Compound, Symmetry, System, Functional, Frequency below which heat is carried (50%) [cm-1], Frequency below which heat is carried (90%) [cm-1]
rhombohedral TlTbS2 (thallium terbium sulfide), "R-3m, No. 166", at 300 K, r2SCAN+rVV10, 63, 129
Th3As4, I-43d, at 600 K, r2SCAN+rVV10, 50, 105
orthorhombic WO3 (tungsten oxide), "P2_12_12_1, No. 19", at 600 K, DFT (r2SCAN), 86, 343
monoclinic CdZn2Te3 (cadmium zinc telluride), "Cc, No. 9", at 300 K, r2SCAN+rVV10, 26, 72
orthorhombic CsI2Br, "Pnma, No. 62", at 300 K, r2SCAN+rVV10, 19, 51
orthorhombic InMg2PN4, "Pmn2_1, No. 31", at 300 K, DFT (r2SCAN), 60, 200
Pr3Au3Bi4, I-43d, at 600 K, r2SCAN+rVV10, 22, 53
Ti3GaC2, P63/mmc, at 300 K, DFT (r2SCAN), 123, 263
monoclinic Ni2BiBP2O10, "P2_1/m, No. 11", at 600 K, r2SCAN+U, 52, 285
Cu2HgSiSe4, Pmn21, at 300 K, DFT (r2SCAN), 22, 71
scheelite-type MoBaO4, "I4_1/a, No. 88", at 300 K, DFT (r2SCAN), 50, 147
full-Heusler SnTiRu2, -, at 600 K, DFT (r2SCAN), 116, 215
trigonal BiMgIrO6 (bismuth magnesium iridium oxide), "P-31c, No. 163", at 600 K, DFT (r2SCAN), 72, 180
orthorhombic ZnNiPt2O6 (zinc nickel platinum oxide), "Cmmm, No. 65", at 600 K, r2SCAN+U, 66, 238
CaAu2F8, P4/mcc, at 300 K, DFT (r2SCAN), 30, 192
orthorhombic YMnGaO5 (yttrium manganese gallium oxide), "Pbam, No. 55", at 600 K, r2SCAN+U, 77, 223
orthorhombic MgSrBaSbP, "Cmc2_1, No. 36", at 300 K, r2SCAN+rVV10, 40, 125
LiNbO3-type ScFeO3, "R3c, No. 161", at 600 K, r2SCAN+U, 88, 248
orthorhombic GeAsSe, "Pnna, No. 52", at 600 K, r2SCAN+rVV10, 34, 108
tetragonal Ti2Y2O5Se2, "I4/mmm, No. 139", at 300 K, DFT (r2SCAN), 83, 305
Sb3O4Cl, P2/c, at 300 K, DFT (r2SCAN), 43, 287
BeSnN2, Pna21, at 600 K, DFT (r2SCAN), 76, 190
tetragonal Na5GdMo4O16 (sodium gadolinium molybdenum oxide), "I4_1/a, No. 88", at 300 K, DFT (r2SCAN), 37, 126
tetragonal CaMg6ZnO8 (calcium magnesium zinc oxide), "P4/mmm, No. 123", at 300 K, DFT (r2SCAN), 70, 322